Q: What does r²SCAN+SOC give for orthorhombic Ru2In3Pb (No. 69)?
A: The D(E) averaged from about 0.4 eV below to about 0.4 eV above E_F is 0.528 states/eV per atom.

Task: estimate the HSE06 hybrid DFT result for neutral antisite indium on the aluminum sublattice (In(Al)) (next to 4 Sb) in trigonal In2AlPSb2 (No. 156) (vs. pure elements, 48 atoms/cell) (remark: doubtful: it includes the strain energy of another functional's geometry).
Answer: formation energy 0.21 eV